Calculated properties

- monoclinic Ni2V4MoO15 (nickel vanadium molybdenum oxide) (C2/m): r2SCAN+U+rVV10 volumetric mass density 4.46 g/cc, E_hull (compound itself excluded from the hull) 30 meV/atom
- orthorhombic cobalt monoboride (Pnma), (210)-oriented surface: r²SCAN (remark: on (210), next to B and Co) adsorption energy ΔE_ads of NH3 dissociated into neighboring fragments, calculated with r2SCAN -1.22 eV
- Sc6V24C25 (C2/m): r²SCAN calculated E_gap 0.00 eV
- Nb2BC (Cmcm): GGA-PBEsol mean atomic volume 11.3 Å³/atom
- MnPd3Zn2 (P2/m), (001) surface: r²SCAN (remark: on (001), S next to Pd and Zn, H to Pd) kinetic barrier to dissociative adsorption of H2S gas with the r2SCAN meta-GGA 0.01 eV, H2S dissociation barrier relative to the adsorbed molecule at the r2SCAN level 0.35 eV, transition-state energy ETS for dissociative adsorption of H2S (r²SCAN) 0.01 eV
- Cu3VSe4 (Pmn21), (120) surface: r²SCAN γ_surf 0.33 J m⁻²
- Pt2OS (P-4m2): HSEsol magnetic moment 0.00 Bohr magnetons per atom
- tetragonal Ba2AgNb3O10 (barium silver niobium oxide) (I-4m2): HSE06 calculated minimum vertical gap between the valence and conduction bands 2.42 eV, calculated energy gap including spin-orbit interaction 2.29 eV
- hexagonal Ru2Si (ruthenium silicide) (P-62m), (11-21)-oriented surface: r²SCAN γ_surf 2.09 J m⁻²
- tetragonal LuMn23Co24 intermetallic (I4/mmm): r²SCAN modulus of rigidity 108 GPa, Young modulus 273 GPa
- orthorhombic Ti3Al6Ge (titanium aluminum germanide) (Cmmm): GGA-PBEsol calculated E_gap 0.00 eV
- rhombohedral Ni3Rh2Pt4Ag2 intermetallic (R-3m): r²SCAN (remark: the magnetic order is undecided) magnetic moment 0.10 Bohr magnetons per atom
- Nb5C2 (C2/c): r²SCAN modulus of rigidity 76 GPa, Young modulus 206 GPa
- tetragonal CaSiAs2 (I-42d), (103)-oriented surface: r2SCAN+rVV10 γ_surf 0.82 J m⁻²
- triclinic TiAl2Li2Si3O12 (P1): r²SCAN mean atomic volume 10.3 Å³/atom
- triclinic ReW2VZr2O16 (P1): r2SCAN+rVV10 mean atomic volume 12.7 Å³/atom